Calculated properties

Q: What does r²SCAN give for PON (phosphoryl nitride) (Pna21)?
A: The density is 2.72 g/cc, the energy relative to the most stable decomposition products is -52 meV/atom and the energy of cohesion is 4.95 eV per atom.

Q: What does GGA-PBE give for Ga2RuTh (Cmcm)?
A: The density is 9.98 g/cc, the energy relative to the most stable decomposition products is 17 meV/atom, the energy of cohesion is 5.13 eV per atom and the density of states at the Fermi level is 0.54 per eV per atom.

Q: What does rev-vdW-DF2 give for MoNbTl4S4 (Pm)?
A: The density is 8.18 g/cc and the density of states at the Fermi level is 0.35 per eV per atom.

Q: What does r²SCAN+rVV10 give for BiTlF4 (P21/m)?
A: The density is 8.53 g/cc, the energy relative to the most stable decomposition products is -14 meV/atom and the energy of cohesion is 3.84 eV per atom.

Q: What does r²SCAN+rVV10 give for AuNa2As (Cmcm)?
A: The density is 6.01 g/cc, the energy relative to the most stable decomposition products is -76 meV/atom and the energy of cohesion is 2.84 eV per atom.

Q: What does r²SCAN give for Na3Li4Mg3Cl13 (P63)?
A: The density is 1.87 g/cc, the energy relative to the most stable decomposition products is 65 meV/atom and the energy of cohesion is 3.43 eV per atom.

Task: estimate the r²SCAN result for YRu (Pm-3m).
Answer: density 8.09 g/cc, energy of cohesion 5.50 eV per atom and density of states at the Fermi level 0.602 per eV per atom

Task: estimate the r²SCAN+rVV10 result for YHSe (P-6m2).
Answer: density 5.67 g/cc, energy relative to the most stable decomposition products -109 meV/atom and energy of cohesion 4.82 eV per atom

Task: estimate the r²SCAN result for MoLiSe2 (P-1).
Answer: density 6.11 g/cc and energy of cohesion 3.97 eV per atom

Task: estimate the r²SCAN result for ThZrCN4 (P-3m1).
Answer: density 6.37 g/cc, energy relative to the most stable decomposition products 16 meV/atom and energy of cohesion 6.77 eV per atom

Q: What does optB86b-vdW give for ZnMgLi2Sb2 (I-42d)?
A: The density is 4.20 g/cc.

Experiment gives AgO (P21/c) a density of 7.483 g/cm³ (298 K).
Q: What does r²SCAN give for zinc-blende silver monoxide?
A: The density is 6.54 g/cc, the energy relative to the most stable decomposition products is 357 meV/atom, the energy of cohesion is 2.65 eV per atom and the density of states at the Fermi level is 0.86 per eV per atom.

Experiment gives CdSe (P63mc) a density of 5.63 g/cm³ (wurtzite) and a cohesive energy of 484 kJ/mol (heats of formation).
Task: estimate the r²SCAN+rVV10 result for wurtzite cadmium(II) selenide (P63mc).
Answer: density 5.59 g/cc, energy relative to the most stable decomposition products -377 meV/atom and energy of cohesion 2.74 eV per atom

Q: What does r²SCAN+D4 give for NbTe4Br (C2/c)?
A: The density is 6.07 g/cc and the energy relative to the most stable decomposition products is 19 meV/atom.

Q: What does r²SCAN give for ReRhSb2Te2 (P21)?
A: The density is 9.47 g/cc, the energy relative to the most stable decomposition products is 129 meV/atom and the energy of cohesion is 4.00 eV per atom.

Task: estimate the r²SCAN+rVV10 result for ScF2 (scandium(II) fluoride) (P-3m1).
Answer: density 3.43 g/cc, energy relative to the most stable decomposition products 362 meV/atom, energy of cohesion 5.44 eV per atom and density of states at the Fermi level 0.16 per eV per atom